Calculated properties

Task: estimate the DFT (r2SCAN) result for 1.4×10²¹ cm⁻³ Zn-doped InAlP2 (P-4m2 host, Al-site dopant fraction 12.5%) (neutral dopants arranged periodically in an ordered alloy, fixed undoped r2SCAN cell, without spin-orbit interaction) (remark: not checked against measurements).
Answer: energy of the conduction valley at 0.21 of the way from Γ to Z relative to the band edge (undoped host) 0.134 eV, change on doping in the energy of the conduction valley at 0.21 of the way from Γ to Z relative to the band edge -0.024 eV, energy of the conduction valley at R relative to the band edge (undoped host) 0.267 eV and change on doping in the energy of the conduction valley at R relative to the band edge -0.055 eV

Task: estimate the LAK on r2SCAN geometries result for InAlP2 (P-4m2) with Se on 6.25% of the P sites (1.4×10²¹ cm⁻³) (ordered alloy, periodic array of neutral dopants, at the undoped r2SCAN lattice, no spin-orbit coupling) (remark: not checked against measurements).
Answer: energy of the conduction valley at 0.21 of the way from Γ to Z relative to the band edge (undoped host) 0.137 eV, change on doping in the energy of the conduction valley at 0.21 of the way from Γ to Z relative to the band edge 0.006 eV, energy of the conduction valley at R relative to the band edge (undoped host) 0.324 eV and change on doping in the energy of the conduction valley at R relative to the band edge -0.055 eV